DFT results

Calculations on Sb substituting for As in Rh2As (Fm-3m) (25% Sb) with LAK yield a DOS near E_F (about ±0.4 eV) of 0.384 states/eV per atom.
With PBE, we obtain for a neutral Fe vacancy in NiFe (R-3m) (32-atom cell) a DOS near E_F (about ±0.4 eV) of 1.065 states/eV per atom, a spin polarization around the Fermi energy of -60.61 %, a net magnetic moment of the simulation cell (spin only) of 50.53 μ_B and a largest on-site spin moment of 2.678 μ_B.
With LDA, we obtain for Zr4CN3 (R-3m) a DOS near E_F (about ±0.4 eV) of 0.272 states/eV per atom.
With r2SCAN+rVV10, we obtain for Co5Pd2 (C2/m) a DOS near E_F (about ±0.4 eV) of 0.941 states/eV per atom, a spin polarization around the Fermi energy of -68.02 % and a largest on-site spin moment of 2.063 μ_B.